DD-PBE0 on HSE06 geometries gives W on Al's site in wurtzite AlN (P63mc) (charge +2, spin 1/2, about Cs symmetry, nucleus: N with 1 W at 1.94 Å and 3 Al at 1.94 to 1.95 Å, 1.94 Å from the atom with the most spin) an isotropic ¹⁴N hyperfine coupling a of -1.50 MHz, an axial ¹⁴N hyperfine coupling b (A∥ = a + 2b) of 3.55 MHz, a quadrupole coupling eQVzz/h of ¹⁴N of -0.84 MHz and a net spin on the atom (in its Voronoi cell) of 0.067 electrons.